PET-MAD-S 1.6 (machine-learned potential) run on YCu4Al2 in I4/mmm finished: C44 = 56.31 GPa, Poisson's ratio from the Hill-averaged bulk and shear moduli = 0.266, v_L (polycrystal) = 5.443 km s⁻¹, polycrystalline shear wave velocity = 3.072 km s⁻¹, Θ_D (elastic) = 414.8 K
SevenNet-0+D3(BJ) (machine-learned potential) run on tetragonal Ag2 Ba2 O2 Te2 Zn1 in I4/mmm finished: C44 = 24.85 GPa, Poisson's ratio from the Hill-averaged bulk and shear moduli = 0.327, v_L (polycrystal) = 3.496 km s⁻¹, polycrystalline shear wave velocity = 1.771 km s⁻¹, Θ_D (elastic) = 210.9 K
DFT-PBEsol run on Hg3ZnS2Te2 in P3m1 finished: C44 = 12.11 GPa, Poisson's ratio from the Hill-averaged bulk and shear moduli = 0.364, v_L (polycrystal) = 3.132 km s⁻¹, polycrystalline shear wave velocity = 1.446 km s⁻¹, Θ_D (elastic) = 159.3 K
SevenNet-l3i5 (machine-learned potential) run on tetragonal Co1 Fe3 Ni4 in P4/mmm finished: C44 = 133.3 GPa, Poisson's ratio from the Hill-averaged bulk and shear moduli = 0.325, v_L (polycrystal) = 6.152 km s⁻¹, polycrystalline shear wave velocity = 3.132 km s⁻¹, Θ_D (elastic) = 466.2 K
PET-OMat-S (machine-learned potential) run on Ca6Pt2Au in P-31m finished: C44 = 15.49 GPa, Poisson's ratio from the Hill-averaged bulk and shear moduli = 0.308, v_L (polycrystal) = 2.948 km s⁻¹, polycrystalline shear wave velocity = 1.552 km s⁻¹, Θ_D (elastic) = 161.3 K
LDA+U run on rhombohedral cesium hexafluorouranate(V) in R-3 (remark: doubtful) finished: C44 = 3.05 GPa, Poisson's ratio from the Hill-averaged bulk and shear moduli = 0.329, v_L (polycrystal) = 2.370 km s⁻¹, polycrystalline shear wave velocity = 1.196 km s⁻¹, Θ_D (elastic) = 154.8 K
PET-OMAD-S (machine-learned potential) run on hexagonal Al1 C3 Hf4 in P6_3/mmc finished: C44 = 114.7 GPa, Poisson's ratio from the Hill-averaged bulk and shear moduli = 0.217, v_L (polycrystal) = 5.232 km s⁻¹, polycrystalline shear wave velocity = 3.144 km s⁻¹, Θ_D (elastic) = 426.1 K
SevenNet-l3i5 (machine-learned potential) run on W6AgSe8 in R-3 finished: C44 = 21.87 GPa, Poisson's ratio from the Hill-averaged bulk and shear moduli = 0.357, v_L (polycrystal) = 2.701 km s⁻¹, polycrystalline shear wave velocity = 1.273 km s⁻¹, Θ_D (elastic) = 153.0 K